Computed values

* ordered Ge0.875Si0.125 (R3), [0001]–[1-100] shear strain: +0.75%: LDA mean nearest-neighbour distance 2.416 Å, min. Ge–1NN distance 2.376 Å, distance from germanium to the furthest atom in its first coordination sphere 2.484 Å
* LaRhGe3 (I4mm), lattice fixed to that of LaRhSi3: r²SCAN mean nearest-neighbour distance 2.521 Å, mean distance between the Ge site and its first-shell neighbors 2.528 Å
* HfTi2O6 (I4/mmm), lattice fixed to that of HfSn2O6: GGA-PBEsol mean nearest-neighbour distance 2.188 Å, average of the 8 shortest interatomic distances from the Ti site 2.184 Å
* ordered SnS1.25Se0.75 (Cm), -4.5% equibiaxial strain in (100), other strain components zero: GGA-PBEsol mean nearest-neighbour distance 2.565 Å, min. S–1NN distance 2.534 Å, distance from sulfur to the furthest atom in its first coordination sphere 2.579 Å
* ZrTi2PtSi4 (Pm), +3% axial strain along [010] at fixed cross-section: GGA-PBE mean nearest-neighbour distance 2.612 Å, min. Zr–1NN distance 2.702 Å, distance from zirconium to the furthest atom in its first coordination sphere 2.743 Å
* L12 TiPd3 (Pm-3m), on the lattice of FePd3: GGA-PBE mean nearest-neighbour distance 2.749 Å, average of the 12 shortest interatomic distances from the Ti site 2.749 Å
* SnO, sheet, +1.2% biaxial strain in its plane: r²SCAN mean nearest-neighbour distance 2.232 Å, thickness d from the bottommost to the topmost atom 2.313 Å, min. O–1NN distance 2.232 Å, distance from oxygen to the furthest atom in its first coordination sphere 2.232 Å
* W2Mo (P-3m1), +1.5% equibiaxial strain in (0001), other strain components zero: GGA-PBEsol mean nearest-neighbour distance 2.724 Å, min. Mo–1NN distance 2.724 Å, distance from molybdenum to the furthest atom in its first coordination sphere 2.760 Å
* ordered Mo0.75W0.25S2 (Pmm2), +1.6% equibiaxial strain in (010), other strain components zero: PBE+D3(BJ) mean nearest-neighbour distance 2.411 Å, min. Mo–1NN distance 2.411 Å, distance from molybdenum to the furthest atom in its first coordination sphere 2.419 Å
* ordered PtGe0.375Si0.625 (Cm), lattice fixed to that of Ni8Ge3Si5: GGA-PBEsol mean nearest-neighbour distance 2.331 Å, average of the 10 shortest interatomic distances from the Pt site 2.501 Å
* RuWO5 (I4mm), [100]–[001] shear strain: +0.75%: GGA-PBEsol mean nearest-neighbour distance 1.846 Å, min. W–1NN distance 1.794 Å, distance from tungsten to the furthest atom in its first coordination sphere 1.866 Å
* PbCl2, sheet, uniaxially strained by -0.5% along a shortest lattice vector: GGA-PBEsol mean nearest-neighbour distance 2.892 Å, thickness d from the bottommost to the topmost atom 3.011 Å, min. Cl–1NN distance 2.892 Å, distance from chlorine to the furthest atom in its first coordination sphere 2.900 Å, in-plane strain perpendicular to the loading direction 0.165 %
* YLuO3 (R-3c), lattice fixed to that of LaLuO3: GGA-PBE mean nearest-neighbour distance 2.208 Å, average of the 3 shortest interatomic distances from the Y site 2.200 Å
* Hg6Si2O7 (C2/m), +2% equibiaxial strain in (010), other strain components zero: GGA-PBEsol mean nearest-neighbour distance 1.871 Å, min. Hg–1NN distance 2.185 Å, distance from mercury to the furthest atom in its first coordination sphere 2.200 Å
* ZrWGe2Si2 (C2), lattice fixed to that of TiWGe2Si2: r²SCAN mean nearest-neighbour distance 2.529 Å, average of the 14 shortest interatomic distances from the Zr site 2.878 Å
* ordered In0.5Ga0.5S, sheet: GGA-PBEsol mean nearest-neighbour distance 2.427 Å, thickness d from the bottommost to the topmost atom 4.919 Å, cell parameter a 3.694 Å, average of the 3 shortest interatomic distances from the S site 2.427 Å